Calculated properties

## hexagonal C₂SiTi₃ in #194, tantalum diffusion by exchange with a vacancy, starting from an Ta_Si–V_Si pair, whose minimum-energy arrangement puts Ta on the Ti sublattice
r2SCAN results
Bader charge on Ta in the most stable configuration: 1.27 e
magnetic moment of the tantalum atom in the minimum-energy configuration: 0.02 μB
ΔV_rel (ground state): 7.3 Å³
minimum Ta-C distance in the ground state: 2.10 angstrom
minimum Ta-Si distance in the ground state: 2.67 angstrom

## TaN(001)/a-Al₂O₃/TaN(001) stack with 4.8 extra O atoms per nm², added Ta atom (bonded to 6 O at 1.86 to 2.35 Å and 1 N at 2.17 Å; 2.4 Å into the amorphous Al2O3 from the electrode's outer plane) at Ta on Al's site (2.4 Å into the amorphous Al2O3 from the electrode's outer plane) in a stack
r2SCAN results
remark: one small model of the interface; the stack has a lower, rebuilt form
ground-state QTAIM charge of Ta: 2.92 e
on-site electron population difference, core-hole state minus ground state, in bands within ~1 eV of EF: 0.73

## hexagonal NV in #187, added Ta atom, occupying a V site after displacing its V atom
r2SCAN results
net Bader charge of tantalum: 1.95 e
atomic magnetic moment of tantalum: 0 μB
Ω_rel: 24.5 Å³
closest Ta-N contact: 2.08 angstrom
closest Ta-V contact: 2.68 angstrom

## substitutional Ta on the Ni site in amorphous Ni₅₀Zr₅₀, avg. over sites
r2SCAN results
remark: a learned potential made the glass
Ta Bader charge: -0.78 e
Bader volume of Ta: 23.3 Å³
local moment on the Ta atom: 0 μB
shortest Ta–X distance (X = any atom): 2.55 angstrom